Calculated properties

## PbInIO$_{6}$ (P312)
DFT-r2SCAN results
formation energy: -1.09 eV per atom

## ordered TiS$_{0.2}$Se$_{1.8}$ (P3m1)
r2SCAN+D3(BJ) results
formation energy: -1.33 eV per atom

## SnPb$_{2}$SiP$_{4}$ (I$\bar{4}$)
DFT (LDA) results
remark: doubtful: it relaxed to a cell whose proportions differ from the given one's by over 8%
formation energy: 0.09 eV per atom

## lanthanum yttrium oxide La$_{2}$YO$_{2}$ (I4/mmm)
DFT-r2SCAN results
formation energy: -2.26 eV per atom

## In$_{4}$Co intermetallic (Ibam)
DFT-PBEsol results
formation energy: 0.00 eV per atom

## TaIr intermetallic (Pm$\bar{3}$m)
vdW-DF3-opt1 results
formation energy: -0.26 eV per atom

## GeS (Pmma)
MACE-MPA-0 (machine-learned potential) results
remark: doubtful: it includes the strain energy of another functional's geometry
formation energy: -0.21 eV per atom
experiment: GeS (Pnma): formation enthalpy = -69 kJ/mol (298 K)

## LuInCl2Br4 (C2)
SevenNet-l3i5+D3(BJ) (machine-learned potential) results
formation energy: -1.67 eV per atom

## SrAgGa$_{3}$ intermetallic (I4mm)
BLYP results
remark: doubtful: it includes the strain energy of another functional's geometry
formation energy: -0.31 eV per atom

## hafnium sulfide Hf$_{2}$S (P6$_{3}$/mmc)
DFT-r2SCAN results
formation energy: -1.18 eV per atom

## silver indium nickel fluoride Ag$_{2}$InNiF$_{8}$ (P2/m)
rev-vdW-DF2 results
formation energy: -1.76 eV per atom

## LiIn$_{7}$ intermetallic (Fm$\bar{3}$m)
SevenNet-l3i5 (machine-learned potential) results
formation energy: -0.07 eV per atom

## CuAu$_{2}$In$_{2}$ intermetallic (P$\bar{3}$m1)
RPA@r2SCAN results
formation energy: -0.14 eV per atom

## Nb2SSeTe2 (P3m1), P3m1 ordered phase, 4% dissimilar pairs
vdW-DF3-opt1 results
remark: doubtful: it includes the strain energy of another functional's geometry
formation energy: -0.71 eV per atom

## TiCoBi intermetallic (F$\bar{4}$3m)
DFT (LDA) results
formation energy: -0.44 eV per atom

## HfPo (P6$_{3}$/mmc)
PBEsol+SOC results
remark: doubtful: it includes the strain energy of another functional's geometry
formation energy: 0.07 eV per atom

## C$_{14}$H$_{10}$N$_{4}$O$_{4}$ (P$\bar{1}$)
DFT (LDA) results
remark: doubtful: it includes the strain energy of another functional's geometry
formation energy: -0.29 eV per atom

## cesium lead telluride Cs$_{2}$PbTe$_{2}$ (Ibam)
SCAN+rVV10 results
remark: doubtful: it includes the strain energy of another functional's geometry
formation energy: -0.90 eV per atom

## CrB-type VB (Cmcm)
PET-MAD-S 1.6 (machine-learned potential) results
formation energy: -0.92 eV per atom
experiment: formation enthalpy = -138.49 kJ/mol (298 K)

## Hf$_{2}$ZnAl intermetallic (Amm2)
r2SCAN+SOC results
formation energy: -0.34 eV per atom

## Sn4Cd2S3Te3 (P2/m)
DFT-PBEsol results
formation energy: -0.30 eV per atom

## Sr2Fe4GeP3 (Amm2)
vdW-DF-C09 results
remark: doubtful: it includes the strain energy of another functional's geometry
formation energy: -0.75 eV per atom

## Co$_{6}$GaAl$_{5}$ intermetallic (Cmmm)
optB88-vdW results
remark: doubtful: it includes the strain energy of another functional's geometry
formation energy: -0.56 eV per atom

## ScSbSeTe$_{2}$ (R3m)
vdW-DF-cx results
remark: doubtful: it includes the strain energy of another functional's geometry
formation energy: -0.83 eV per atom